DFT results

| Compound | Space group | System | Method | Result |
|---|---|---|---|---|
| Zr5Si0.75Ga2.25 | P63/mcm | random alloy | r2SCAN | mean magnitude of ms(Zr) inside atomic spheres 0.07 μ_B |
| Ga0.867Mn0.133Sb | F-43m | randomly mixed alloy | r²SCAN+rVV10 | mean magnitude of ms(Mn) inside atomic spheres 4.07 μ_B |
| Zn0.633Cr0.367Te | F-43m | randomly mixed alloy | r²SCAN+rVV10 | mean magnitude of ms(Cr) inside atomic spheres 3.66 μ_B; mean magnitude of ms(Te) inside atomic spheres 0.07 μ_B |
| Gd2TiSnO7 | Fd-3m | random alloy | r2SCAN | mean magnitude of ms(Gd) inside atomic spheres 6.84 μ_B |
| Cu2Hg0.75Co0.25GeS4 | I-42m | randomly mixed alloy | r2SCAN | mean magnitude of ms(Co) inside atomic spheres 2.28 μ_B |
| Ni0.875Zn0.125O | Fm-3m | randomly mixed alloy | r²SCAN+U | mean magnitude of ms(Ni) inside atomic spheres 1.66 μ_B |
| Sr2V0.25Cr0.75O4 | I4/mmm | randomly mixed alloy | r²SCAN+U | mean magnitude of ms(Cr) inside atomic spheres 1.84 μ_B |
| Fe0.25Mn0.75Pd | P4/mmm | randomly mixed alloy | r2SCAN | mean magnitude of ms(Fe) inside atomic spheres 3.09 μ_B; mean magnitude of ms(Mn) inside atomic spheres 4.11 μ_B |